First-principles data

* K2Sr(O2)2 (I-42d): r²SCAN volume 18.1 Å^3/atom
* Co2Al2Se2S3 (C2): r²SCAN mass density 3.69 g/cc, E_compound − E_competing phases 22 meV/atom, cohesive energy 4.21 eV per atom
* KLuTe2 (R-3m): r²SCAN+rVV10 enthalpy of formation -1.57 eV per atom
* Pt3Te2Se4 (C2/m): r²SCAN degree of current spin polarization (negative when minority-spin dominated) 0.0 %
* CaCO3 (P212121): G0W0 with the Bethe-Salpeter equation (from r²SCAN) calculated optical energy gap from BSE on top of G0W0 6.21 eV, energy of the lowest-lying direct excitonic state at the G₀W₀+BSE level 6.21 eV, calculated excitonic binding energy entering the optical bandgap 2.60 eV
* SiP2O7 (P6_3/m): GW (G0W0@r²SCAN) calculated band gap 10.10 eV
* CrVF4 (C2/m): r²SCAN+U mass density 3.89 g/cc, E_compound − E_competing phases 19 meV/atom
* BaCuSe2 (P4/nmm): r²SCAN net magnetic moment μ 0.00 μB per atom
* Ag5Fe3Al2S10 (Pm): r²SCAN+rVV10 calculated Eg^dir 0.87 eV
* Na3Mn2FeSb3 (Cmme): r²SCAN net magnetic moment μ 0.00 μB per atom
* Ba4NAt4Cl (I222): r²SCAN+rVV10 mass density 5.72 g/cc, E_compound − E_competing phases 15 meV/atom
* CsBa2InPa2O9 (P4/mmm): r²SCAN volume 16.6 Å^3/atom